Calculated properties

r2SCAN+rVV10 gives antipolar orthorhombic Pbca ZrO2 (coherent with the (001) plane of the polar phase at -3% biaxial strain, in its own most stable orientation) a mean net Bader charge of Zr of 2.69 e and a mean net Bader charge of O of -1.34 e.